r2SCANh gives ScV2O6 (scandium vanadium oxide) (Cm) a calculated smallest valence-to-conduction band separation at the same k-point of 1.72 eV, a mass density of 4.02 g/cm^3 and a formation energy with respect to competing phases of 55 meV atom⁻¹.
r2SCAN+rVV10, Reuss's bound at 300 K gives LiRhAl3 intermetallic (Cmcm) a r2SCAN Reuss-averaged bulk modulus at room temperature of 118.1 GPa.